Simulation summary

According to ωB97X-D3(BJ), the gas-phase oxidative addition WCp2 + N2H4 → W(NH2)2Cp2 has a length of the broken N–N bond at the product geometry of 2.57 Å, a Mayer bond order of the broken N–N bond in the product of 0.00, a W-N distance in the product (new bond) of 2.07 Å, a W–N Mayer bond order in the product (new bond) of 1.03 and a Hirshfeld charge on W in the product of 0.41 e.